With rev-vdW-DF2, we obtain for the band of the bend of OH bonded to Si (mixed with the Si-O stretch of OH bonded to Si; motion of the slab's own bonds; the lower in wavenumber of 2 such; one mode per cell) at the reacting site after the step O-Ru(C5H5)* + H2O → O-Ru(OH)* + CpH (earlier: RuCp2 binds at O-H and loses Cp as CpH) on α-cristobalite SiO2(101) with 4.9 single silanols per nm² (1.6 nm² cell) (remark: not checked against measurements; the product may have lower forms) an infrared intensity (per cell, field normal to the surface) of 66 km/mol.
Calculations on the band of the skeletal bend at N bonded to two C and two Ru (mixed with the Hf-N stretch of N bonded to two C and Hf; motion of the slab's own bonds; the lower in wavenumber of 2 such; one mode per cell) at the reacting site after the step Hf(NMe2)4 → Hf(NMe2)3* + NMe2* on Ru(0001) surface with a (2×2) overlayer of O in hcp hollows at 0.25 ML coverage (simulation cell of 1.0 nm²) with rev-vdW-DF2 (remark: not checked against measurements; the product may have lower forms) yield an infrared intensity (per cell, field normal to the surface) of 2.6 km/mol.
With PBEsol, we obtain for the band of the C-H stretch of CH3 bonded to two Si (the highest in wavenumber of 3 such; one mode per cell) at the reacting site after the step SiMe3(NMe2) → SiMe3* + NMe2* on bare (0001)-oriented β-Si3N4 surface (simulation cell of 1.5 nm²) (remark: not checked against measurements; the product may have lower forms; rough, from few k-points) an infrared intensity (per cell, summed over both in-plane directions) of 1.9 km/mol.
With PBEsol, we obtain for the band of the rock of CH3 bonded to Al (mixed with the Zn-O stretch of O bonded to Al and three Zn; Al-C stretch of CH3 bonded to Al; the 4th highest in wavenumber of 4 such; one mode per cell) at the reacting site before the step AlMe2* → AlMe* + Me* (earlier: AlMe3 monomer dissociates at its bond to Me) on clean amorphous InGaZnO4 surface (simulation cell of 1.2 nm²) (remark: not checked against measurements; one small patch, and a learned potential made the glass; rough, from few k-points) an infrared intensity (per cell, summed over both in-plane directions) of 24 km/mol.